PbFCl-type BiOBr, uniaxial strain ε = +1.5% along [100] / r2SCAN+D3(BJ) / c-axis lattice parameter 8.107 Å / D_calc 8.042 g/cm^3 / average nearest-neighbor distance 2.607 Å / d_min(O–first shell) 2.319 Å / longest O–neighbour distance in the first coordination sphere 2.341 Å / average transverse strain -0.647 %; vs measured: unstrained BiOBr (PbFCl type, P4/nmm): a = 3.926, c = 8.103 Å (298 K); unstrained BiOBr (tetragonal, P4/nmm): density = 8.11 g/cm³
hexagonal NaMg14Nb (space group P-6m2), +1.5% equibiaxial strain in (11-20) / DFT-PBEsol / c-axis lattice parameter 10.31 Å / D_calc 2.106 g/cm^3 / average nearest-neighbor distance 3.072 Å / d_min(Nb–first shell) 3.016 Å / longest Nb–neighbour distance in the first coordination sphere 3.199 Å / strain along the (11-20) plane normal -1.264 %